## (1 0 1) InKTe2 surface in I4/mcm, #140, 5.7 Å thin film
PBE results
E_vac − E_CBM: 2.7 eV

## (1 1 0) rutile-type silica surface, 15.0 Å thin film
MACE-MPA-0 (machine-learned potential) results
γ_surf: 1.0 J/m2
lab value: SiO2 (amorphous): mean surface energy 0.26 J/m² (siloxane (Si-O-Si) surface)

## Na3SbS4 in I-43m, (001) surface, 10.7 Å film
HSE06@PBE results
calculated band gap: 3.2 eV

## (0 1 0) In2ZnMg3 surface in P-62m, #189, 9.9 Å thin film
r2SCAN results
remark: doubtful
DOS near EF (about ±0.2 eV): 0.308 states/eV per atom

## MoSeTe in Cm, #8, neutral vacancy on the Te sublattice (V(Te)) (site 1 of 4), vs. pure elements, 24 atoms/cell
rev-vdW-DF2 results
ΔEf: 2.3 eV

## Al3GaZn2O8 in R-3m, #166, neutral vacancy on the Zn sublattice (V(Zn)), 28-atom host supercell
PBE results
total magnetic moment per cell: 2 μB
maximum spin magnetic moment on a single atom: 0.415 μB

## zinc-blende GaAs in F-43m, neutral Ga vacancy, 32-atom cell
PBEsol results
remark: doubtful: the moment doesn't fit the electron count, so bands are partly filled on this k-mesh
calculated max. energy gap near EF: 0.291 eV
calculated energy of the lowest unoccupied state relative to the highest occupied state: 0.000 eV
lab value: undoped GaAs (F-43m): band gap 1.43 eV (bulk)

## GaAlSb2 in R3m, (11-20) surface, 8.7 Å film
PBEsol results
ionization potential: 4.7 eV